Within r2SCAN, chromium at the coincidence-lattice interface of copper (111) with the nitrogen-terminated (0001) face of WC-type TaN (Cu-site substitutional solute 2.9 Å off the interface plane, 1 solute per 0.66 nm², 4:3 surface-cell ratio, 30° in-plane rotation, TaN under -0.6% and -0.6% strain) (remark: not checked against measurements; an idealized interface, with no sites tried inside the TaN; the two sides sheared, so it depends on the coverage) is found to have an E_seg vs. substitutional solute in bulk Cu (E_seg < 0: segregation favored) of 0.04 eV. Within RPBE, the Sb atom at the Cu/Ta2N coincidence interface with Cu(111) parallel to Ta-terminated trigonal Ta2N(0001) (one solute atom per 0.72 nm², with Ta2N strained -1.2% and -1.2% to fit a 13:9 surface-cell match at 13.9° rotation) (remark: not checked against measurements; an idealized interface, with no sites tried inside the Ta2N) is found to have a segregation energy at the most stable site, relative to a substitutional site in bulk Cu (negative = favorable segregation) of -0.37 eV. Within r2SCAN, Ru at the Σ17(410)[001] STGB in fcc Cu (solute on the Cu site 2.7 Å away from the interface plane, boundary area of 0.79 nm² per solute atom) (remark: this method missed its lab check) is found to have an E_seg vs. substitutional solute in bulk Cu (E_seg < 0: segregation favored) of 0.06 eV. Bi segregated to the coincidence interface between Cu(111) and Al-terminated wurtzite AlN(0001) (one solute atom per 0.72 nm², with AlN strained -2.2% and -2.2% to fit a 13:9 surface-cell match at 13.9° rotation) was studied in r2SCAN (remark: not checked against measurements; an idealized interface, with no sites tried inside the AlN), where its segregation energy at the most stable site, relative to a substitutional site in bulk Cu (negative = favorable segregation) equals -0.90 eV.